DFT results

At the DFT-r2SCAN level, BaAu2 [P6/mmm] (on the lattice of BaCu2) shows a wavenumber of the lowest-lying optical phonon at the Brillouin zone centre (negative if imaginary) of -58.80 cm^-1.
According to rSCAN, BeZnCd4S6 [No. 8] has a theoretical E_gap of 2.02 eV.
At the TASK level, BaMgSiSn2 [No. 119] shows a theoretical E_gap of 0.00 eV.
According to DFT-PBEsol, LaNi2P2 [I4/mmm] (+1% biaxial strain in the (001) plane) has a ρ0λ along c of 12.33 10⁻¹⁶ Ω m², an E_strained − E_unstrained of 2.331 meV atom⁻¹ and an average in-plane stress (tensile positive) of 2.389 GPa.
According to BLYP, InAl2N3 [No. 156] (under 4.5 GPa) has a theoretical E_gap of 1.27 eV.
Experimentally, Pt (Fm-3m) has a plasma energy of 5.1 eV. At the DFT-r2SCAN level, Pt [No. 225] shows an average DOS within approximately ±0.2 eV of the Fermi level of 1.753 states/eV per atom, an avg. Fermi velocity vF of 4.301 10⁵ m/s, a ħω_p (directional average) of 8.857 eV and a bulk resistivity × MFP, directional mean of 3.589 10⁻¹⁶ Ω m².
At the DFT-HSE06 level, AlLa2Y [No. 99] shows an average DOS within approximately ±0.2 eV of the Fermi level of 0.815 states/eV per atom and an avg. Fermi velocity vF of 3.348 10⁵ m/s.
According to DFT-r2SCAN, TiCrRu2Ir4 [P4/mmm] has an average DOS within approximately ±0.4 eV of the Fermi level of 0.791 states/eV per atom and a frequency of the highest optical mode at Γ in the computed cell of 258.9 cm^-1.
At the DFT (LDA) level, RuPtGaAl [No. 216] shows a cell volume per atom of 13.4 Å3/atom.
At the OFR2 level, Ti2VMoN4 [No. 187] shows an average DOS within approximately ±0.2 eV of the Fermi level of 0.538 states/eV per atom.
According to rVV10, WHf3Se8 [No. 187] (remark: without LO-TO splitting) has a highest-frequency Γ mode without LO–TO splitting of 244 cm^-1.
According to MACE-MPA-0 (machine-learned potential), InAlBSb3 [P3m1] has a wavenumber of the lowest-lying optical phonon at the Brillouin zone centre (negative if imaginary) of 38.27 cm^-1.
According to DFT-PBEsol, NiZrF6 [No. 225] ((001) plane strained biaxially by +1.5%) has a maximum spin magnetic moment on a single atom of 1.714 μ_B, an E_strained − E_unstrained of 4.986 meV atom⁻¹ and an average in-plane stress (tensile positive) of 3.212 GPa.
According to DFT-r2SCAN, HfTaV2Ge2 [No. 99] has a cell volume per atom of 15.7 Å3/atom.
According to MACE-MPA-0 (machine-learned potential), YZr2Au [No. 99] has a cell volume per atom of 23.7 Å3/atom.
According to DFT-r2SCAN, ZrTiPd2Cu2In2 [No. 115] has a wavenumber of the lowest-lying optical phonon at the Brillouin zone centre (negative if imaginary) of 32.96 cm^-1.